{"compound": "Bi4 Ti1", "space_group": "P4/mcc", "method": "r²SCAN+rVV10", "net magnetization [μ_B/atom]": 0.00}
{"compound": "Th2N2S", "space_group": "P-3m1", "method": "HSE06", "net magnetization [μ_B/atom]": 0.00}